Calculated properties

a lone iridium adatom at a B step on Ir(111) whose edge has indium in every second site was studied in transition-state theory on PBEsol with r2SCAN+rVV10's prefactor (remark: the same calculation in r2SCAN+rVV10 missed its lab check on barriers; the adatom is metastable, as it's lower once it enters or rearranges the surface; the added element's arrangement is assumed), where its terrace diffusion hop rate per path at 25 °C equals 930000 s⁻¹, its terrace diffusion hop rate per path at 100 °C equals 1.8e+07 s⁻¹, its terrace diffusion hop rate per path at 250 °C equals 5e+08 s⁻¹ and its terrace diffusion hop rate per path at 400 °C equals 3.2e+09 s⁻¹.
a lone rhodium adatom at a B step on Rh(111) whose edge has antimony in every second site was studied in transition-state theory on RPBE with PBEsol's prefactor (remark: the same calculation in r2SCAN+rVV10 missed its lab check on barriers; the adatom is metastable, as it's lower once it enters or rearranges the surface; the added element's arrangement is assumed), where its terrace diffusion hop rate per path at 25 °C equals 1.2e+09 s⁻¹, its terrace diffusion hop rate per path at 100 °C equals 5.5e+09 s⁻¹, its terrace diffusion hop rate per path at 250 °C equals 3e+10 s⁻¹ and its terrace diffusion hop rate per path at 400 °C equals 7.8e+10 s⁻¹.
a single Ti adatom at a densely packed step edge of Cu(100) was studied in transition-state theory on RPBE with r2SCAN+rVV10's prefactor (remark: the same calculation in r2SCAN+rVV10 missed its lab check on barriers), where its terrace diffusion hop rate per path at 25 °C equals 69000 s⁻¹, its terrace diffusion hop rate per path at 100 °C equals 2.4e+06 s⁻¹, its terrace diffusion hop rate per path at 250 °C equals 1.4e+08 s⁻¹ and its terrace diffusion hop rate per path at 400 °C equals 1.3e+09 s⁻¹.
Within transition-state theory on PBEsol, a single Ru adatom at an A step (with a square microfacet), with In in every third site of its edge, of Ru(0001) (remark: the same calculation in r2SCAN+rVV10 missed its lab check on barriers; the adatom is metastable, as it's lower once it enters or rearranges the surface; the added element's arrangement is assumed) is found to have a terrace diffusion hop rate per path at 25 °C of 0.0059 s⁻¹, a terrace diffusion hop rate per path at 100 °C of 5.4 s⁻¹, a terrace diffusion hop rate per path at 250 °C of 13000 s⁻¹ and a terrace diffusion hop rate per path at 400 °C of 970000 s⁻¹.